N3 Nb1 Ta1 V1 in P6̄, -3% biaxial strain in the (0001) plane / GGA-PBE / perpendicular strain ε⊥ along the (0001) normal: 1.565 %
Ti2HfCN2 in P3m1, -1.2% biaxial strain in the (0001) plane / GGA-PBEsol / perpendicular strain ε⊥ along the (0001) normal: 0.807 %
C2 Ge1 Si1 in P6̄m2, +1.5% biaxial strain in the (0001) plane / PBE+D3(BJ) (remark: doubtful) / perpendicular strain ε⊥ along the (0001) normal: 0.119 %
hR3-calcium disilicide, -2.4% biaxial strain in the (0001) plane / GGA-PBEsol / perpendicular strain ε⊥ along the (0001) normal: 0.966 %
N7 Ti1 Zr6 in R3̄m, +1.5% biaxial strain in the (0001) plane / LDA / perpendicular strain ε⊥ along the (0001) normal: -1.311 %
Zn2Cd2SeTe3 in R3m, -1.2% biaxial strain in the (0001) plane / GGA-PBE / perpendicular strain ε⊥ along the (0001) normal: 0.795 %
Mo1 S2 Te2 W1 in P6̄m2, +0.8% biaxial strain in the (0001) plane / rVV10 / perpendicular strain ε⊥ along the (0001) normal: -0.410 %
dhcp palladium, +1% biaxial strain in the (0001) plane / GGA-PBE / perpendicular strain ε⊥ along the (0001) normal: -0.985 %
Ga2 In1 Lu1 O6 in P3̄m1, -1% biaxial strain in the (0001) plane / GGA-PBEsol / perpendicular strain ε⊥ along the (0001) normal: 1.074 %
Mo2 S3 Se5 W2 in P3m1, +1.6% biaxial strain in the (0001) plane / PBE+D3(BJ) / perpendicular strain ε⊥ along the (0001) normal: -0.587 %
TiW2NbS8 in P3m1, +1% biaxial strain in the (0001) plane / PBE+D3(BJ) / perpendicular strain ε⊥ along the (0001) normal: -0.327 %
MgZn2O3 in P3m1, +1.2% biaxial strain in the (0001) plane / GGA-PBEsol / perpendicular strain ε⊥ along the (0001) normal: -1.344 %
Al1 B2 N3 in P6₃mc, -0.5% biaxial strain in the (0001) plane / LDA / perpendicular strain ε⊥ along the (0001) normal: 0.124 %
Mo2 Re1 S8 V1 in P6̄m2, -2% biaxial strain in the (0001) plane / PBE+D3(BJ) / perpendicular strain ε⊥ along the (0001) normal: 1.008 %
RuNi in R-3m, +3% biaxial strain in the (0001) plane / r²SCAN / perpendicular strain ε⊥ along the (0001) normal: -1.809 %
Ag1 Au4 In1 in R3, -1% biaxial strain in the (0001) plane / GGA-PBEsol / perpendicular strain ε⊥ along the (0001) normal: 1.098 %
Mg5Hg3S4Se4 in R3m, +1.5% biaxial strain in the (0001) plane / GGA-PBE / perpendicular strain ε⊥ along the (0001) normal: -1.171 %
Mg1 O4 Zn3 in P3m1, +1% biaxial strain in the (0001) plane / r²SCAN / perpendicular strain ε⊥ along the (0001) normal: -1.079 %
Mo3 Ni2 Ru1 Si3 in P3m1, +1% biaxial strain in the (0001) plane / GGA-PBE / perpendicular strain ε⊥ along the (0001) normal: -0.843 %
C2 N3 Nb4 Zr1 in R3m, +1.6% biaxial strain in the (0001) plane / GGA-PBEsol / perpendicular strain ε⊥ along the (0001) normal: -1.517 %
K5CuSe3 in P-62m, -1.5% biaxial strain in the (0001) plane / GGA-PBEsol / perpendicular strain ε⊥ along the (0001) normal: 0.097 %
InGa3Se2S2 in P3m1, -0.75% biaxial strain in the (0001) plane / PBE+D3(BJ) / perpendicular strain ε⊥ along the (0001) normal: 0.427 %
CaZn2 in P6/mmm, -1% biaxial strain in the (0001) plane / r²SCAN / perpendicular strain ε⊥ along the (0001) normal: 1.603 %
SnMoS2Se2 in P3m1, +1.6% biaxial strain in the (0001) plane / PBE+D3(BJ) / perpendicular strain ε⊥ along the (0001) normal: -1.397 %
Pt1 Se4 Ti1 in P3̄m1, -1% biaxial strain in the (0001) plane / rev-vdW-DF2 / perpendicular strain ε⊥ along the (0001) normal: 1.201 %
Mo1 S4 V1 in P6̄m2, -1.2% biaxial strain in the (0001) plane / PBE+D3(BJ) / perpendicular strain ε⊥ along the (0001) normal: 0.379 %
calcite-type vanadium borate, +0.5% biaxial strain in the (0001) plane / GGA-PBE / perpendicular strain ε⊥ along the (0001) normal: -0.510 %
ScGeSbTe4 in R3m, +1% biaxial strain in the (0001) plane / r2SCAN+rVV10 / perpendicular strain ε⊥ along the (0001) normal: -1.022 %
Pt4Bi7Sb in R3, +0.8% biaxial strain in the (0001) plane / GGA-PBEsol / perpendicular strain ε⊥ along the (0001) normal: -0.989 %
As2 Pb1 Si1 in R3m, +1.5% biaxial strain in the (0001) plane / PBE+D3(BJ) / perpendicular strain ε⊥ along the (0001) normal: -0.218 %
Al1 Ga3 O6 in R3, +1.6% biaxial strain in the (0001) plane / r²SCAN / perpendicular strain ε⊥ along the (0001) normal: -1.057 %
Eu1 Pb1 Se1 Te1 in R3m, -0.75% biaxial strain in the (0001) plane / GGA-PBEsol / perpendicular strain ε⊥ along the (0001) normal: 0.785 %